Formula & Space group & System & Method & Remark & Result & experimental value \\
\hline
Co2BrCl5 & Amm2 & - & rev-vdW-DF2 & - & average volume per atom 22 Å³/atom & - \\
HgInAlO4 & R3m & (11-20) surface plane, t_film = 5.0 Å & PBEsol+D3(BJ) & - & calculated min. direct gap 1.642 eV & - \\
Ga2AlAs3 & Cm & - & PBE+D3(BJ) & - & calculated VBM–CBM gap 0.9 eV & - \\
B2 MgAu & Pm-3m & (1 1 0) surface plane, t_film = 9.2 Å & DFT (LDA) & - & surface energy σ 1.3 J/m² & - \\
Bi2ZrWO8 & C2 & neutral O vacancy defect (site 1 of 4), 24-site supercell & HSE06@PBE & doubtful & calculated largest Eg near the Fermi energy 1.624 eV & - \\
Zr2BC & R-3m & - & PET-OMat-S (machine-learned potential) & without LO-TO splitting & highest phonon wavenumber at q = 0 (without LO–TO splitting) 585 cm⁻¹ & - \\
Fe2Ni3 & R-3m & (10-11) surface, 4.3 Å film & DFT-PBEsol & - & magnetic moment 1.5 μB per atom & - \\
Ge3Si3N8 & Pm & substitutional Bi impurity at the Ge site (site 3 of 3), sublattice concentration 1/6 & DFT-r2SCAN & doubtful: it includes the strain energy of another functional's geometry & ΔE_sub 5.9 eV & - \\
GeSi2O6 & C2 & - & DFT-PBEsol & - & lattice parameter a 8.661 Å; lattice parameter b 4.924 Å; lattice parameter c 5.506 Å & - \\
HfTiTa4Nb2C8 & P-1 & - & DFT-r2SCAN & - & average volume per atom 11 Å³/atom & - \\
WMo2 & Fmmm & - & optB86b-vdW & - & D(E) averaged from about 0.2 eV below to about 0.2 eV above EF 0.580 states/eV per atom; average Fermi velocity 7.345 10⁵ m/s & - \\
V2CSi & R-3m & (11-20) surface, 4.3 Å film & DFT-PBEsol & - & average nearest-neighbor distance ⟨dNN⟩ 2.058 Å; slab thickness d between the centres of the outermost atoms 2.922 Å; min. internuclear distance 1.938 Å & - \\
MgTiAgTl & F-43m & - & DFT-PBE & - & average volume per atom 20 Å³/atom & - \\
LiLa2TaO6 & P21/c & (010) surface, 11.5 Å film & DFT-PBEsol & - & ionization potential (IP) 5.6 eV & - \\
Hf5S9Se & P3m1 & neutral Se antisite on the S site (site 9 of 9), 45-site supercell & PBE+D3(BJ) & - & avg. 1NN radial relaxation around the defect (+ outward, − inward) 0.041 Å; maximum host-atom displacement 0.048 Å & - \\
Ag2GaAlO4 & P-3m1 & substitutional Si impurity at the Ga site, sublattice concentration 1/4 & DFT-PBE & doubtful: it includes the strain energy of another functional's geometry & ΔE_sub -1.4 eV & - \\
galena (PbS) & - & (0 0 1) surface plane, t_film = 9.0 Å & DFT-PBEsol & - & conduction band minimum below the vacuum level 3.6 eV & PbS (Fm-3m): electron affinity 4.6 eV (300 K) \\
Ca2Ag7 & Cmcm & (001) surface, 21.4 Å film & DFT-PBE & - & surface energy σ 0.7 J/m² & - \\
W2CrMoO12 & Cm & - & r2SCAN+rVV10 & doubtful & mh* (harmonic average over directions) 1.622 mₑ; alloy formation enthalpy from the Pm parent compounds WMoO6 and WCrO6 2.670 meV per atom & - \\
ScZrGa2Ge2 & C2 & - & DFT-r2SCAN & - & D(E) averaged from about 0.4 eV below to about 0.4 eV above EF 0.402 states/eV per atom & - \\
TiMoFe2 & P4/mmm & (110) surface, 6.3 Å film & DFT-PBE & - & average nearest-neighbor distance ⟨dNN⟩ 2.501 Å; slab thickness d between the centres of the outermost atoms 4.389 Å; min. internuclear distance 2.414 Å & - \\
Ba2CaPbNb4O12 & I4/mmm & - & vdW-DF2 & - & calculated VBM–CBM gap 0.0 eV & - \\
B1 CsI & - & (1 1 0) surface plane, t_film = 13.5 Å & DFT-PBEsol & - & average nearest-neighbor distance ⟨dNN⟩ 3.753 Å; slab thickness d between the centres of the outermost atoms 10.70 Å; min. internuclear distance 3.721 Å & - \\
Pt3Hg & Pm-3m & (1 1 1) surface plane, t_film = 6.9 Å & optB88-vdW & doubtful & D(E) averaged from about 0.2 eV below to about 0.2 eV above EF 1.124 states/eV per atom & - \\
TaNb2Cr3N6 & P31m & - & PET-OMat-S (machine-learned potential) & - & arithmetic mean of the Voigt and Reuss shear moduli 38.83 GPa; aggregate Young's modulus Y (VRH) 109.3 GPa; ω_max(Γ) of the simulation cell 569.2 cm⁻¹; alloy formation enthalpy from the P3m1 parent compounds NbCrN2 and TaCrN2 -4.267 meV per atom; isotropic Poisson ratio (VRH) 0.407; longitudinal sound velocity vl (polycrystalline) 5.956 km/s & - \\
Zn2STe & P3m1 & neutral S vacancy defect, 36-site supercell & DFT-PBEsol & - & avg. 1NN radial relaxation around the defect (+ outward, − inward) -0.147 Å; maximum host-atom displacement 0.931 Å & - \\
As2Se3 & P21/c & 2D slab, 3-layer stack & DFT (LDA) & - & calculated min. direct gap 1.030 eV & bulk As2Se3 (phase not stated): smallest direct gap 2.2 eV (single crystal, optical absorption and photoconduction) \\
Cd9ZnHg2S12 & Cm & - & DFT-r2SCAN & - & mh* (harmonic average over directions) 0.357 mₑ; alloy formation enthalpy from the Cm parent compounds Cd3ZnS4 and Cd3HgS4 -3.018 meV per atom & - \\
Ga3PBi2 & Imm2 & (100) surface, 4.2 Å film & DFT (LDA) & - & calculated min. direct gap 1.293 eV & - \\
YSc2N3 & Cmcm & - & DFT-PBE & - & average volume per atom 15 Å³/atom & - \\
In2ScGaO6 & R3 & - & DFT-PBEsol & - & mh* (harmonic average over directions) 1.877 mₑ; arithmetic mean of the Voigt and Reuss shear moduli 74.99 GPa; aggregate Young's modulus Y (VRH) 197.4 GPa; ω_max(Γ) of the simulation cell 632.5 cm⁻¹; alloy formation enthalpy from the R3c parent compounds InScO3 and InGaO3 2.876 meV per atom; isotropic Poisson ratio (VRH) 0.316 & - \\
matlockite-type SrFBr & P4/nmm & (100) surface, 6.3 Å film & GLLB-SC & - & calculated min. direct gap 8.463 eV & - \\